{"compound": "diamond cubic elemental silicon", "system": "substitutional Ni (NiSi), charge -2, spin 1, about C3v symmetry, nucleus: Si with 4 Si at 2.35 to 2.36 Å, 6.02 Å from the atom with the most spin, mean of 3 alike", "method": "r2SCAN on HSE06 geometries", "remark": "the isotropic part lacks core polarization", "isotropic part of the ²⁹Si hyperfine tensor [MHz]": -5.09, "b(²⁹Si) (A∥ = a + 2b) [MHz]": -0.77}